Simulation summary

With r2SCAN+rVV10, we obtain for amorphous antimony-tellurium-selenium (7 at.% Sb, 21 at.% Te and 72 at.% Se) an average coordination number of 2.135 and a per-atom formation energy of 0.044 eV/atom.
With a learned potential, we obtain for amorphous arsenic-antimony-tellurium-selenium (11 at.% As, 13 at.% Sb, 18.2 at.% Te and 57.8 at.% Se) (remark: the network and its density may be an artifact of the potential) an average coordination number of 2.323.
With a learned potential, we obtain for amorphous germanium-silicon-antimony-selenium (8 at.% Ge, 8 at.% Si, 17 at.% Sb and 67 at.% Se) an average coordination number of 2.519.
Calculations on amorphous antimony-selenium-sulfur (7 at.% Sb, 84 at.% Se and 9 at.% S) with r2SCAN+rVV10 yield an average coordination number of 2.080 and a per-atom formation energy of 0.042 eV/atom.